## tetragonal ordered Cd0.25Hg0.75Se in I-42m, As substituting for Se (AsSe), 1 in 16
DFT (r2SCAN) results
remark: doubtful: the moment doesn't fit the electron count, so bands are partly filled on this k-mesh
net spin magnetization integrated over the cell: 0.500 μB
maximum spin magnetic moment on a single atom: 0.117 μB

## rhombohedral Ba6Ni5O15 in R32, Co substituting for Ni (CoNi) (site 3 of 3), 1 in 5
vdW-DF results
net spin magnetization integrated over the cell: 3 μB
maximum spin magnetic moment on a single atom: 1.666 μB

## tetragonal Cu5O8Zn in I-4m2, Ni substituting for Cu (NiCu) (4-fold site), 1 in 10
hybrid DFT (HSE06) results
remark: doubtful
net spin magnetization integrated over the cell: 13 μB
maximum spin magnetic moment on a single atom: 1.962 μB

## rutile HfO2, neutral vacancy on the Hf sublattice (VHf), 24-atom cell
DFT (r2SCAN) results
remark: doubtful: two programs disagree under PBEsol
net spin magnetization integrated over the cell: 4.001 μB
maximum spin magnetic moment on a single atom: 0.688 μB

## 2H-Si, Nb substitutional (NbSi), 1 in 36
PBEsol+SOC results
net spin magnetization integrated over the cell: 0.993 μB
maximum spin magnetic moment on a single atom: 0.569 μB
maximum absolute local orbital moment: 0.015 μB

## rhombohedral Ag3S3SeV in R3m, Mg substituting for Ag (Mg_Ag), 1 in 12
DFT-PBEsol results
net spin magnetization integrated over the cell: 1 μB
maximum spin magnetic moment on a single atom: 0.489 μB

## monoclinic NbO5Ta in Cc, neutral vacancy on the O sublattice (VO) (site 5 of 5), 28-atom cell
EV93 results
net spin magnetization integrated over the cell: 0.001 μB
maximum spin magnetic moment on a single atom: 0.670 μB

## trigonal As2Ge2Te5 in P-3m1, Re substituting for Ge (ReGe), 12.5% Re
r2SCAN+rVV10 results
remark: doubtful: the moment doesn't fit the electron count, so bands are partly filled on this k-mesh
net spin magnetization integrated over the cell: 1.433 μB
maximum spin magnetic moment on a single atom: 1.036 μB

## Sc4HfTiO10 in Cm, Hg substituting for Sc (site 1 of 4), 1 in 12
N12 results
net spin magnetization integrated over the cell: 1 μB
maximum spin magnetic moment on a single atom: 0.277 μB

## rhombohedral CdO4U in R-3m, Ag substituting for Cd (AgCd), 1 in 4
DFT-PBEsol results
net spin magnetization integrated over the cell: 1 μB
maximum spin magnetic moment on a single atom: 0.370 μB

## NiAs-type MgTe in P63/mmc, Ge substituting for Te, 6.25% Ge
EV93 results
net spin magnetization integrated over the cell: 1.996 μB
maximum spin magnetic moment on a single atom: 0.496 μB

## monoclinic Ba5CrN5 in C2/m, La substituting for Ba (LaBa) (site 2 of 4), 1 in 20
optPBE-vdW results
net spin magnetization integrated over the cell: 0.999 μB
maximum spin magnetic moment on a single atom: 0.039 μB

## rhombohedral F2HLi in R-3m, neutral vacancy on the F sublattice (VF), 32-atom cell
DFT-PBEsol results
net spin magnetization integrated over the cell: 1 μB
maximum spin magnetic moment on a single atom: 0.358 μB

## monoclinic CoO7P2 in C2, neutral antisite Co on the P sublattice (CoP), 30-atom cell
r2SCAN+rVV10 results
net spin magnetization integrated over the cell: 9 μB
maximum spin magnetic moment on a single atom: 2.433 μB

## trigonal CoRu2 in P-3m1, Pd substituting for Ru (PdRu), 1 in 18
HSE12s results
remark: doubtful
net spin magnetization integrated over the cell: 33.33 μB

## orthorhombic ordered AlP0.25As0.25Sb0.5 in Amm2, Se substituting for P (SeP), 1 in 4
PBEsol+D3(BJ) results
remark: doubtful
net spin magnetization integrated over the cell: 0.037 μB
maximum spin magnetic moment on a single atom: 0.004 μB

## triclinic K2N2O5 in P1, F substituting for O (FO) (site 2 of 5), 1 in 20
DFT (r2SCAN) results
net spin magnetization integrated over the cell: 1 μB
maximum spin magnetic moment on a single atom: 0.317 μB

## tetragonal ordered Rb0.5K0.5CaSb in P4mm, Ba substituting for Rb (BaRb), 1 in 4
EV93 results
remark: doubtful
net spin magnetization integrated over the cell: 1 μB

## 1T-S2V, Te substituting for vanadium (Te_V), 1 in 9
HISS results
net spin magnetization integrated over the cell: 9.756 μB
maximum spin magnetic moment on a single atom: 2.003 μB

## rhombohedral As4In7PSb2 in R3m, neutral vacancy on the In sublattice (VIn) (site 7 of 7), 42-atom cell
DFT (LDA) results
remark: doubtful: the moment doesn't fit the electron count, so bands are partly filled on this k-mesh
net spin magnetization integrated over the cell: 1.375 μB
maximum spin magnetic moment on a single atom: 0.535 μB

## trigonal BiKS2 in P-3m1, neutral antisite Bi on the S sublattice (BiS), 36-atom cell
DFT-PBEsol results
remark: doubtful
net spin magnetization integrated over the cell: 1 μB

## orthorhombic BaSi2, vanadium substituting for Si (site 2 of 3), 1 in 16
DFT (r2SCAN) results
net spin magnetization integrated over the cell: 3 μB
maximum spin magnetic moment on a single atom: 2.501 μB

## hexagonal GeNi3 in P63/mmc, neutral antisite Ni on the Ge sublattice (NiGe), 24-atom cell
HSEsol results
remark: doubtful
net spin magnetization integrated over the cell: 9.884 μB

## orthorhombic MgN2Si, Re substituting for Mg (ReMg), 25% Re
PBEsol+SOC results
remark: doubtful: the moment doesn't fit the electron count, so bands are partly filled on this k-mesh
net spin magnetization integrated over the cell: 0.853 μB
maximum spin magnetic moment on a single atom: 0.535 μB
maximum absolute local orbital moment: 0.137 μB

## CaCl2 in Pbcn, Bi substituting for Ca, 1 in 8
DFT (LDA) results
net spin magnetization integrated over the cell: 1 μB
maximum spin magnetic moment on a single atom: 0.318 μB

## monoclinic ordered Cd0.5Hg0.5Se0.25Te0.75 in Pm, Mn substituting for Cd (MnCd) (next to 1 Se and 3 Te), 1 in 8
GAM results
remark: doubtful: the moment doesn't fit the electron count, so bands are partly filled on this k-mesh
net spin magnetization integrated over the cell: 4.888 μB
maximum spin magnetic moment on a single atom: 4.367 μB

## orthorhombic Ag2CrF8Ga in Cmmm, neutral vacancy on the Ag sublattice (VAg), 24-atom cell
vdW-DF-cx results
net spin magnetization integrated over the cell: 5 μB
maximum spin magnetic moment on a single atom: 2.512 μB

## orthorhombic BaHf2O6Pb in Imm2, N substituting for O (NO) (site 1 of 3), 1 in 18
DFT (r2SCAN) results
net spin magnetization integrated over the cell: 0.999 μB
maximum spin magnetic moment on a single atom: 0.478 μB

## hexagonal BrCl2Rb in P63/mmc, neutral vacancy on the Rb sublattice (VRb), 32-atom cell
BEEF-vdW results
net spin magnetization integrated over the cell: 0.990 μB
maximum spin magnetic moment on a single atom: 0.058 μB

## In2Si2O7 in Fd-3m, As substituting for O (4-fold site), 1 in 28
DFT (r2SCAN) results
net spin magnetization integrated over the cell: 1 μB
maximum spin magnetic moment on a single atom: 0.218 μB

## tetragonal Cu4Ni3 in I4/mmm, neutral antisite Ni on the Cu sublattice (NiCu) (site 1 of 2), 35-atom cell
DFT (r2SCAN) results
remark: doubtful
net spin magnetization integrated over the cell: 7.332 μB

## triclinic BaCrF8Sr2 in P-1, neutral antisite Ba on the Sr sublattice (BaSr), 36-atom cell
LDA+U results
net spin magnetization integrated over the cell: 12 μB
maximum spin magnetic moment on a single atom: 3.779 μB